Calculated properties

At the Buckingham (force field) level, a titanium dioxide-II(010) slab (11.0 Å slab) shows a surface energy γ of 1.8 J/m². In experiments on TiO2 (rutile, P42/mnm), the mean surface energy is 2.2 J/m² (surface enthalpy).

According to DFT-r2SCAN, zinc blende SiGe has a G_VRH of 62.81 GPa, a polycrystalline Young's modulus (Hill) of 151.1 GPa, a Poisson's ratio (Voigt–Reuss–Hill average) of 0.203, an aggregate compressional wave velocity VP of 6.578 km s⁻¹, a transverse acoustic velocity vT in polycrystalline form of 4.016 km s⁻¹ and a θD from the mean sound velocity of 475.1 K.

According to PET-OMat-S (machine-learned potential), a rhombohedral NaLi₆Sc(10-10) slab (R-3m, no. 166) (7.2 Å slab) has a surface energy γ of 0.4 J/m².

According to AM05, orthorhombic HfTiSi₄ (F222, no. 22) (remark: doubtful: it includes the strain energy of another functional's geometry) has an E_f of -0.7 eV atom⁻¹.

According to MS2, a rhombohedral GeSi₃(11-20) slab (R3m, no. 160) (H-capped slab of thickness 3.9 Å) has a computed band gap Eg of 2.6 eV.

At the DFT-PBE level, trigonal Co₄Cu₃Al₇ (P3m1, no. 156) shows a DOS near EF (about ±0.4 eV) of 0.633 states/eV per atom, an electron spin polarization in an energy window around EF of -30.77 % and a largest on-site spin moment of 1.182 μ_B.

According to PET-MAD-S 1.6 (machine-learned potential), a 2D form of monoclinic TaNbS₂Se₂ (Cm, no. 8) (1 monolayer) (remark: doubtful: it includes the strain energy of another functional's geometry) has an E_f of -1.1 eV atom⁻¹.

At the SevenNet-0 (machine-learned potential) level, a neutral native O interstitial in orthorhombic SiCO₄ (C222₁, no. 20) (24-atom cell, chemical potentials of the pure elements) shows a defect formation energy of 2.1 eV.